Calculated properties

Rh1 Sc1 W2 (space group P4mm), NM calculation
functional: r2SCAN
energy of formation: -0.36 eV/atom

B2 Ba1 F6 O1 (space group C2/c)
functional: PBE
density: 3.49 g/cm³
energy above competing phases: 5 meV/atom
cohesive energy: 5.61 eV/atom

La5 Pb3 (space group P63/mcm)
functional: r2SCAN
density: 7.68 g/cm³
energy above competing phases: -7 meV/atom
cohesive energy: 4.26 eV/atom
states at Fermi level: 0.51 per eV per atom

K3 P5 Ru4 (space group Cmcm)
functional: r2SCAN+rVV10
volume: 23.7 Å³/atom